First-principles data

- Cr2CN (P-6m2), 1 + 1 superlattice: DFT (LDA) (remark: doubtful: it includes the strain energy of another functional's geometry) formation energy -0.52 eV per atom
- Pt2Al (I4/mmm): hybrid DFT (HSE06) bulk modulus 216 GPa
- MgLa2CoCd (P4/mmm, no. 123): DFT (r2SCAN) volume 27.3 Å³ per atom
- Fe2Co4ZnSi (P4/mmm, no. 123), 1 + 1 superlattice: hybrid DFT (HSE06) calculated band gap 0.00 eV
- RbInAsH (P63mc): DFT (r2SCAN) formation energy -0.46 eV per atom
- Zn2Ga2O5 (R3m, no. 160): DFT (r2SCAN) hole mass (harmonic mean over directions) 1.299 m_e
- Sc4CoZnAl2 (R-3m): BEEF-vdW density of states within about 0.4 eV of the Fermi level 0.564 states/eV per atom, spin polarisation near the Fermi level 13.02 %, largest spin moment on one atom 1.121 μB
- PdCuTe2Se2 (P2/m), 1 + 1 superlattice: hybrid DFT (HSE06) volume 21.6 Å³ per atom